formula  space group  case  theory  WF [eV]
Ta3MnRu4  Pmmm  (011) surface, ending in half a plane of MnRu over TaRu  r2SCAN  3.99